formula & system & functional & remark & result \\
\hline
OH-terminated m-ZrO$_2$($\bar{1}$11) (4.5 bridging OH nm⁻²) & C atom (in C5H7O2; bonded to 3 H and C; one of 2 alike) of reacted acetylacetone (enol) (split into C5H7O2 (on Zr) and H (on O)), at a coverage of 0.75/nm² & r2SCAN on r2SCAN+rVV10 geometries & other products may be lower & Bader atomic charge q(C) in the electronic ground state -0.03 e; final-state Bader charge of C, including the core-hole charge -1.15 e; screening electrons gained by the adsorbate with the core hole (Bader count, which overstates charge transfer) 0.14; max–min spread in initial-state C 1s chemical shifts among like atoms 0.11 eV \\
wurtzite ZnO & oxygen-site arsenic & HSE06 hybrid DFT & not checked against measurements & zero-phonon line for hole capture in charge state -1 1.92 eV; E$_{rel}$ (h⁺ capture at q = -1) 0.59 eV; average phonon energy for hole capture in charge state -1 51 meV; S (Huang–Rhys, lower bound) for h⁺ capture at q = -1 11.5; classical NMP hole-capture barrier (initial charge state -1) 0.74 eV; emission peak energy for radiative hole capture in charge state -1 1.33 eV \\
gas-phase reaction Cu(P(CH3)3)(acac) → Cu(acac) + P(CH3)3 & acac: acetylacetonate & a collision-limit estimate on r2SCAN-D4//PBE0-D3(BJ) with Lindemann falloff & not checked against measurements & log10 of an upper bound on the rate constant in s⁻¹ at 300 °C, in 100 Pa of N$_2$ -0.6 \\
S substituting for Ni at the coincidence interface of Pnma NiSi(010) with two sheets of graphene & solute density one per 1.13 nm², 4:21 coincidence cell, 12.6° rotation, graphene strained by 2.4% and 1% & r2SCAN+rVV10 & not checked against measurements; an idealized interface, with no sites tried inside the graphene & energy to move a solute from a substitutional site in bulk NiSi to the NiSi fracture surface (negative if bound) -5.10 eV \\
a-InGaZnO (In:Ga:Zn = 1:3:6) & Ga atom (neighbours O at 1.82, 1.84 and 1.88 Å; nearest metal Ga at 2.72 Å; 2.82 Å from the defect) with the most spin in its sphere at an O vacancy holding one H (charge 0; as H on metal; the missing O was bonded to 1 Ga and 3 Zn; nearest metals Ga at 1.8 Å, Zn at 1.9 Å, Zn at 2.4 Å, Zn at 2.7 Å and Ga at 2.9 Å) & LAK on r2SCAN geometries & a learned potential made the glass; it may ionize in a larger cell; this form is never the stable one in HSE06 & s-like net spin within the atom's PAW radius 0.069 electrons; n$_p$↑ − n$_p$↓ within the atomic PAW sphere 0.069 electrons; net spin of d character in the atom's projector augmented-wave sphere 0.016 electrons \\
interstitial H near the interface of nitrided SiO2 on 4H-SiC(11-20) & 6.8 Å into the 4H-SiC from interface 2, bonded to 1 C at charge +1, bonded to 4 Si at charge -1 & HSE06 hybrid DFT & one site in one model; a metastable level; this method missed its lab check & thermodynamic charge-state transition energy (+1/0) measured from the valence band top of 4H-SiC 2.38 eV; +1/0 transition level below the CBM of 4H-SiC 0.76 eV; ε(+1/0) − E$_{VBM}$, a-SiO$_2$ 4.97 eV; separation between the amorphous SiO$_2$ conduction-band edge and the +1/0 trap level, E$_C$ − E$_t$ 2.50 eV; thermodynamic charge-state transition energy (0/-1) measured from the valence band top of 4H-SiC 1.23 eV; 0/-1 transition level below the CBM of 4H-SiC 1.91 eV \\
subsurface O migration toward the (111) surface of Rh & 1.8 O/nm², subsurface (≤ 2.15 Å deep) → surface, most stable site of each & rev-vdW-DF2 + harmonic transition-state theory & - & log10 k (k in s⁻¹) at 200 °C 8.3; log10 k (k in s⁻¹) at 300 °C 9.2; log10 k (k in s⁻¹) at 400 °C 9.8 \\
InGaZnO$_4$ (amorphous, quench rate = 270 K/ps) & In atom (neighbours O at 2.06, 2.12, 2.15 and 2.16 Å; nearest metal Zn at 2.82 Å; 2.1 Å from the defect) at an O vacancy holding one H (charge 0; as H on metal; the missing O was bonded to 1 In, 1 Ga and 1 Zn; nearest metals Zn at 1.7 Å, In at 2.1 Å, Ga at 2.5 Å, Zn at 3.2 Å and Zn at 3.5 Å) & LAK on r2SCAN geometries & a learned potential made the glass; this form is never the stable one in HSE06 & s-like net spin within the atom's PAW radius 0.036 electrons; n$_p$↑ − n$_p$↓ within the atomic PAW sphere 0.047 electrons; net spin of d character in the atom's projector augmented-wave sphere 0.021 electrons \\